gaseous B(hmds)3, hmds: bis(trimethylsilyl)amido / PBE0-D3(BJ) / B-N bond distance, center to ligand 1.474 Å / q_IAO of the central B 0.43 e / Bader partial charge on the B centre 2.25 e
transition state of the gas-phase ligand exchange Ir(Me-amd)(CO)2 + BH3 → IrH(CO)2 + BH2N(C(CH3)(NCH3))(CH3), singlet path, step 2 of 2; Me-amd: N,N'-dimethylacetamidinate / ωB97X-D3(BJ) / B-N bond distance (bond that forms during the reaction) 1.52 Å / MBO of the B–N bond that forms in the reaction 0.97